Computed values

crystal & symmetry & method & elongation of the equilibrium shape & flatness of the equilibrium shape & share of the equilibrium shape on its main form of face [%] & mean surface energy of the equilibrium shape [J/m²] & sphericity of the equilibrium shape \\
\hline
tungsten indium arsenide W$_{17}$InAs$_{2}$ & No. 129 & r²SCAN & 1 & 20.70 & 91 & 0.35 & 0.29 \\